{"compound": "Sc2SnP", "space_group": "R-3m", "method": "r2SCAN", "shear modulus [GPa]": 43.2, "Young's modulus [GPa]": 110, "Poisson ratio": 0.27, "density [g/cm³]": 4.58, "hydrostatic bulk modulus [GPa]": 80.3, "universal anisotropy index": 0.65}
{"compound": "Ni2Pt5B4", "space_group": "C2/m, #12", "method": "r2SCAN", "shear modulus [GPa]": 55.2, "Young's modulus [GPa]": 147, "Poisson ratio": 0.33, "density [g/cm³]": 14.8, "hydrostatic bulk modulus [GPa]": 115, "universal anisotropy index": 3.5}
{"compound": "Ni12PtGa3", "space_group": "P4/mmm, #123", "method": "r2SCAN", "shear modulus [GPa]": 89.6, "Young's modulus [GPa]": 235, "Poisson ratio": 0.31, "density [g/cm³]": 10.2, "hydrostatic bulk modulus [GPa]": 206, "universal anisotropy index": 0.85}
{"compound": "CuPtTe4", "space_group": "P2/m, #10", "method": "r2SCAN+rVV10", "shear modulus [GPa]": 30.5, "Young's modulus [GPa]": 76.6, "Poisson ratio": 0.26, "density [g/cm³]": 8.77, "hydrostatic bulk modulus [GPa]": 48.7, "universal anisotropy index": 1.3}
{"compound": "Cu3RhF9", "space_group": "Cc", "method": "r2SCAN", "shear modulus [GPa]": 16.7, "Young's modulus [GPa]": 43.8, "Poisson ratio": 0.32, "density [g/cm³]": 4.73, "hydrostatic bulk modulus [GPa]": 33.3, "universal anisotropy index": 2.5}
{"compound": "Ca3Al2N4", "space_group": "Pnnm, #58", "method": "r2SCAN", "shear modulus [GPa]": 87.4, "Young's modulus [GPa]": 209, "Poisson ratio": 0.19, "density [g/cm³]": 3.14, "hydrostatic bulk modulus [GPa]": 108, "universal anisotropy index": 0.50, "measured": "Ca3Al2N4 (monoclinic, first polymorph): density = 3.097 g/cm³ (single crystal, calculated from X-ray cell)"}
{"compound": "SrAgRhF6", "space_group": "P312", "method": "r2SCAN", "shear modulus [GPa]": 15.4, "Young's modulus [GPa]": 42.5, "Poisson ratio": 0.38, "density [g/cm³]": 4.78, "hydrostatic bulk modulus [GPa]": 55.5, "universal anisotropy index": 1.6}
{"compound": "NiCu3", "space_group": "C2/m, #12", "method": "r2SCAN", "shear modulus [GPa]": 64.6, "Young's modulus [GPa]": 173, "Poisson ratio": 0.34, "density [g/cm³]": 9.31, "hydrostatic bulk modulus [GPa]": 180, "universal anisotropy index": 1.8}
{"compound": "LaPt2Zn3", "space_group": "P6/mmm, #191", "method": "r2SCAN", "shear modulus [GPa]": 45.4, "Young's modulus [GPa]": 121, "Poisson ratio": 0.34, "density [g/cm³]": 11.1, "hydrostatic bulk modulus [GPa]": 122, "universal anisotropy index": 0.06}
{"compound": "K2Mg(SeO4)2·6H2O", "space_group": "P2_1/c, #14", "method": "r2SCAN", "shear modulus [GPa]": 11.0, "Young's modulus [GPa]": 28.8, "Poisson ratio": 0.31, "density [g/cm³]": 2.40, "hydrostatic bulk modulus [GPa]": 25.3, "universal anisotropy index": 0.46, "measured": "density = 2.3645 g/cm³ (293 K)"}
{"compound": "LaNiZn", "space_group": "C2/m, #12", "method": "r2SCAN", "shear modulus [GPa]": 24.8, "Young's modulus [GPa]": 65.5, "Poisson ratio": 0.32, "density [g/cm³]": 7.15, "hydrostatic bulk modulus [GPa]": 58.6, "universal anisotropy index": 1.7}
{"compound": "Cu3Ag", "space_group": "P4/nmm, #129", "method": "r2SCAN", "shear modulus [GPa]": 41.8, "Young's modulus [GPa]": 114, "Poisson ratio": 0.37, "density [g/cm³]": 9.58, "hydrostatic bulk modulus [GPa]": 142, "universal anisotropy index": 3.1}